Calculated properties

Y₂C₃N₆ [R-3c], biaxial ε_∥ = +3.6%, (0001) plane / HSE06 / lattice constant a: 6.691 Å / c: 29.07 Å / density ρ: 2.633 g/cm³ / mean NN distance: 1.430 Å / shortest Y–neighbor distance in the first coordination shell: 2.365 Å / maximum first-shell bond length around yttrium: 2.418 Å